Simulation summary

Crystal; Symmetry; Theory; Highest polar LO phonon frequency [cm-1]
Gd2 O6 Ru1; No. 15; r2SCAN and HSE06; 817
Ba2 F7 In1; No. 14; r2SCAN; 457
Ba1 Ca1 Cd1 Sb2; No. 36; r2SCAN and r2SCAN+rVV10; 219
C1 O5 Sb2; No. 8; r2SCAN and r2SCAN+rVV10; 1571
Y2Mo3O12; Pba2; r2SCAN; 1005
LiTa3O8; P21/c; r2SCAN; 927
Cs2Mn3S4; Ibam; r2SCAN+rVV10 and HSE06; 337
As1 N1 Sr3; No. 74; r2SCAN and r2SCAN+rVV10; 427
Ca2GaIrO6; C2/m; PBEsol+U; 710
F6 Fe1 V1; No. 148; r2SCAN+U and HSE06; 675
Fe4 O9 P2; No. 14; r2SCAN+U and HSE06; 1171
F1 Se2; No. 1; r2SCAN and r2SCAN+rVV10; 491